Simulation summary

We ran HSEsol on a (010) surface slab of Ba1 P1 Zn1 (slab thickness of about 12 Å, surface indexed in the ordered cell) (remark: doubtful: this k-mesh is coarse for a metal) and found that its electron affinity (EA) is 2.49 eV. We ran hybrid DFT (HSE06) on As1 Ga4 N1 P2(010) (space group Cm, no. 8) (3.7 Å thick layer) and found that its electron affinity (EA) is 3.10 eV. When O4 Os1 Rb2(101) (space group I4̄2m, no. 121) (10.2 Å thick layer) is calculated with sX-LDA, the electron affinity (EA) is 3.34 eV. When the (010) surface of TiVO4 (space group P21/m) (11.0 Å film) is calculated with LDA+U, the electron affinity (EA) is 4.90 eV. We ran HISS on the (001) surface of YFeF6 (space group Fm-3m) (8.2 Å film) and found that its electron affinity (EA) is 4.93 eV. We ran DFT (PBEsol) on La1 P2 Sb1(010) (space group Cm, no. 8) (4.0 Å thick layer) and found that its electron affinity (EA) is 4.92 eV. When Be2 N2 Sr1(100) (space group I4/mcm, no. 140) (11.2 Å thick layer) is calculated with DFT (r2SCAN), the electron affinity (EA) is 2.69 eV. We ran DFT (PBEsol) on Cu2 S4 Si1 Sr1(100) (space group I4̄2m, no. 121) (15.3 Å thick layer) and found that its electron affinity (EA) is 3.37 eV. We ran DFT (PBEsol) on As1 F1 Sr1 Zn1(100) (space group P4/nmm, no. 129) (8.1 Å thick layer) and found that its electron affinity (EA) is 2.59 eV. When a (101) surface slab of H2 Ra2 Te1 (thickness: approx. 8 Å, indexing: ordered cell, substitution: Cl for outermost H) is calculated with DFT (PBEsol), the electron affinity (EA) is 1.33 eV. We ran DFT (LDA) on a (112̄0) surface slab of AgInSe₂ (silver indium selenide) (slab thickness of about 9 Å, surface indexed in the ordered cell) and found that its electron affinity (EA) is 4.95 eV. We ran DFT (PBEsol) on As1 Be1 Li1(112̄0) (space group P6₃mc, no. 186) (9.6 Å thick layer) and found that its electron affinity (EA) is 3.37 eV. We ran rMS-RPBEl on Pb4 Se3 Te1(100) (space group Imm2, no. 44) (15.5 Å thick layer) and found that its electron affinity (EA) is 3.72 eV. We ran HSE12s on Ca1 Ir1 O4(010) (space group P2₁/c, no. 14) (5.1 Å thick layer) and found that its electron affinity (EA) is 5.22 eV. We ran DFT (PBEsol) on N3 Ta1 Zr1(001) (space group Pnma, no. 62) (12.0 Å thick layer) and found that its electron affinity (EA) is 4.74 eV. When Ba2 Bi2 O2 Te3(010) (space group C2/m, no. 12) (8.7 Å thick layer) is calculated with DFT (LDA), the electron affinity (EA) is 3.40 eV.